Computed values

[r2SCAN] Hf3FeC (No. 63): largest local spin moment inside an integration sphere = 2.37 μ_B